DFT results

B-doped Rh Σ5(210) GB (interstitial site 1) | LDA (VASP, on a learned potential's structure, grain ang: 14, mesh ang: 45, relaxed ang: 10) | segregation energy per defect -1.41 eV | boundary energy 0.29 J/m²